Computed values

Ti3WAu2 (P4/mmm, tetragonal)
functional: GGA-PBEsol
frequency of the lowest Γ-point optical mode (negative values denote imaginary frequencies): 61.83 1/cm

Rb2SrCdCl6 (Fm-3m)
functional: PBEsol+D3(BJ)
frequency of the lowest Γ-point optical mode (negative values denote imaginary frequencies): -64.29 1/cm
orientationally averaged electronic relative permittivity ε_r,∞: 2.873
orientationally averaged refractive index in the long-wavelength limit: 1.695
double refraction (n_e − n_o): 0.000

CSi3 (R3m, rhombohedral)
functional: r²SCAN
frequency of the lowest Γ-point optical mode (negative values denote imaginary frequencies): 101.3 1/cm

Ta2PtTi3 (R-3m)
functional: EAM (force field)
frequency of the lowest Γ-point optical mode (negative values denote imaginary frequencies): -81.39 1/cm

PtSbSe (Pmn21, orthorhombic)
functional: PET-MAD-S 1.6 (machine-learned potential)
frequency of the lowest Γ-point optical mode (negative values denote imaginary frequencies): 57.12 1/cm

TaPt2Ag (I4/mmm, tetragonal), lattice parameters set to HfPt2Ag values
functional: GGA-PBEsol
frequency of the lowest Γ-point optical mode (negative values denote imaginary frequencies): 103.3 1/cm
ab-plane electron-phonon resistivity at 300 K: 39.14 μΩ-cm
phonon-limited resistivity along the c axis at 300 K: 33.47 μΩ-cm
electron-phonon coupling constant λ: 0.259
conduction-electron mean free path at 300 K: 8.119 nm

NbRh3Al2 (P4/mmm)
functional: SevenNet-0 (machine-learned potential)
frequency of the lowest Γ-point optical mode (negative values denote imaginary frequencies): 76.53 1/cm

KScPo2 (P63/mmc, hexagonal)
functional: vdW-DF-C09
frequency of the lowest Γ-point optical mode (negative values denote imaginary frequencies): 18.37 1/cm